Rh₆Ni₂V [No. 12] / DFT-r2SCAN / plasma energy ħω_p 3.96 eV / root-mean-square Fermi velocity 2.59 ×10⁵ m/s / λ × ρ_0 9.07 ×10⁻¹⁶ Ω m² / lowest free-carrier plasma energy 3.68 eV / plasma frequency along the direction where it is highest 4.26 eV / figure of merit ρλ along the optimal transport axis 7.84 ×10⁻¹⁶ Ω m²
SmCuW2O8 [P-1] / DFT-HSE06 (remark: 4f levels left out) / theoretical E_g^dir 2.62 eV / theoretical band gap with SOC 2.54 eV / theoretical direct band gap with SOC 2.56 eV
Gd₄N₂Se₃ [No. 12] / r²SCAN shifted to the HSE06 gap / n at 589 nm along the indicatrix axis 65° from the crystallographic c axis 2.65 / principal refractive index at 589 nm (25° from a) 2.75 / refractive index n along [010] at λ = 589 nm 2.75
Zn₂AuBa₂ [No. 12] / DFT-r2SCAN (remark: metallic, and in good metals electrons carry most of the heat) / Pugh's ratio B/G 3.34 / speed of longitudinal sound waves 2.50 km/s / transverse acoustic velocity 1.15 km/s / average elastic wave velocity v_m 1.30 km/s / Θ_D 123 K / lower limit of lattice thermal conductivity 0.27 W m⁻¹ K⁻¹
PbSr₃F₈ [No. 139] / DFT-r2SCAN / m* of holes parallel to the (001) plane 2.2 m₀
Zn₅Ag₄Rh [No. 123] / DFT-r2SCAN / CIELAB lightness L* 87 / color coordinate a* 3 / b* value 13 / colour coordinate C* (CIELAB) 13
CuAg₂CaBa₂F₁₄ [No. 15] / DFT-r2SCAN / theoretical band gap 0.3 eV
scheelite NbGdO₄ / DFT-r2SCAN / mean atomic volume 13 Å³/atom